Calculated properties

Ba2AuP in R3m by DFT-PBEsol -> Hill shear modulus 13.84 GPa, Hill-averaged Young's modulus 35.86 GPa, energy relative to the Fm-3m phase 69.74 meV per atom, Poisson's ratio ν_H in the Hill approximation 0.296, speed of sound (longitudinal, polycrystalline) 2.827 km/s